Calculations on Al3GaB2N6 (space group P3m1, No. 156) (at 5 GPa) with HSE06@PBE yield a computed energy gap of 5.12 eV.

Calculations on GaZnPdIr2FeTi2 (space group I212121, No. 24) with vdW-DF2 yield a computed energy gap of 0.00 eV.

With HSE, we obtain for Li2HgSiSTe3 (space group Cm) a computed energy gap of 1.58 eV.

Calculations on the copper aluminum selenide CuAl5Se8 (space group F-43m, No. 216) with HSE yield a computed energy gap of 1.62 eV.

Measurements on unstrained CrAs (MnP type, Pnma) find a band gap of 0 eV (a metal, no gap). With HSE, we obtain for chromium arsenide (space group I41md, No. 109) (using the VAs cell parameters) a computed energy gap of 0.00 eV.

With HSE, we obtain for Cu2Se3 (space group Immm) a computed energy gap of 0.00 eV.

With HSE, we obtain for the titanium gallium carbide Ti2GaC (space group R3m, No. 160) (+1% [1-100] uniaxial strain) a computed energy gap of 0.00 eV.

With r2SCAN+rVV10, we obtain for W6SeS3 (space group Amm2, No. 38) a computed energy gap of 0.00 eV.

As measured, unstrained ZnS (zincblende, F-43m) has a band gap of 3.68 eV (300 K). Calculations on 15R-zinc sulfide (+3% (0001) biaxial strain) with GGA-PBEsol yield a computed energy gap of 1.82 eV.

Calculations on the tantalum boride Ta3B4 (space group Immm, No. 71) (+2.4% (001) biaxial strain) with LDA yield a computed energy gap of 0.00 eV.

Calculations on Ba2OSe (space group P4/nmm) with LDA yield a computed energy gap of 2.01 eV.

Calculations on Mn2Cr3GaS8 (space group R-3m) with rev-vdW-DF2 (remark: not the ground state) yield a computed energy gap of 0.00 eV.

Calculations on Y3ScAl4O12 (space group Pm) with HSE yield a computed energy gap of 6.60 eV.

Calculations on Co4PtNi3 intermetallic (space group C2/m, No. 12) with mBEEF yield a computed energy gap of 0.00 eV.

With MVS, we obtain for Sr2TeI2 (space group P-3m1, No. 164) a computed energy gap of 3.44 eV.

Calculations on Zr2IrRu3 intermetallic (space group R-3m, No. 166) (+1.5% biaxial strain parallel to (0001), zero out-of-plane strain) with SCAN yield a computed energy gap of 0.00 eV.